| Compound | Space group | Case | Functional | Maximum local spin moment [Bohr magnetons] |
|---|---|---|---|---|
| rhombohedral GaAl3O6 | R3, No. 146 | Sn substituting for Al (site 2 of 3), with 8.33% tin | PBEsol | 0.312 |
| VF3 | R-3c | - | BLYP | 1.870 |
| monoclinic Sb4S4BrI3 | Pm, No. 6 | As substituting for S (site 3 of 4), 1 in every 8 substituted | PBE+D3(BJ) | 0.157 |
| tetragonal CsMn2P2 (101) surface | I4/mmm, No. 139 | film thickness 3.6 Å | PBEsol | 2.935 |